strontium chloride SrCl₂ (space group P4₂/mnm, tetragonal) by diffusion Monte Carlo on cohesion (with LDA's fixed nodes) → cohesive energy E_coh from diffusion quantum Monte Carlo 4.28 eV atom⁻¹ [measured: SrCl2 (Fm-3m): cohesive energy = 295.2 kcal/mol]
CO2 (space group Pa-3) by diffusion Monte Carlo on cohesion (with LDA's fixed nodes) → cohesive energy E_coh from diffusion quantum Monte Carlo 5.74 eV atom⁻¹